{"formula": "Zr3ON", "sg": "#155", "xc": "r2SCAN", "crystallographic density Dx [g/cm3]": 6.993, "average nearest-neighbor distance [Å]": 2.267, "unit-cell parameter a [Å]": 5.638, "lattice parameter c [Å]": 15.71, "⟨dNN⟩ (O site, 6-fold coordination) [Å]": 2.304}